Simulation summary

* RbYO2 [P63/mmc]: r2SCAN+rVV10 density ρ 5.09 g/cm³, energy above the convex hull of competing phases -135 meV per atom, E$_{coh}$ per atom 5.74 eV per atom
* Hf$_2$ZrAlC$_2$ [P6$_3$/mmc, hexagonal]: DFT-r2SCAN density ρ 8.91 g/cm³, energy above the convex hull of competing phases 35 meV per atom, E$_{coh}$ per atom 7.08 eV per atom, Fermi-level density of states 0.23 per eV per atom
* Ta2Co2GaSb [I-42d]: r2SCAN+rVV10 density ρ 11.51 g/cm³, energy above the convex hull of competing phases 3 meV per atom, E$_{coh}$ per atom 5.76 eV per atom
* Ta2Sb3S4 [P-1]: r2SCAN+D4 density ρ 6.61 g/cm³, energy above the convex hull of competing phases 32 meV per atom, Fermi-level density of states 0.27 per eV per atom
* KRu2P2 [I4/mmm]: DFT-r2SCAN density ρ 4.98 g/cm³, energy above the convex hull of competing phases -82 meV per atom, E$_{coh}$ per atom 4.78 eV per atom, Fermi-level density of states 0.43 per eV per atom
* Ti9GeS16 [C2/m]: DFT-r2SCAN density ρ 3.38 g/cm³, energy above the convex hull of competing phases 22 meV per atom, E$_{coh}$ per atom 5.06 eV per atom, Fermi-level density of states 0.49 per eV per atom
* KInO$_2$ [R-3m, rhombohedral]: DFT-r2SCAN density ρ 5.33 g/cm³, E$_{coh}$ per atom 4.04 eV per atom
* Hf$_3$Te$_4$ [P6$_3$/m, hexagonal]: r2SCAN+rVV10 density ρ 8.63 g/cm³, energy above the convex hull of competing phases 15 meV per atom, E$_{coh}$ per atom 5.17 eV per atom, Fermi-level density of states 0.33 per eV per atom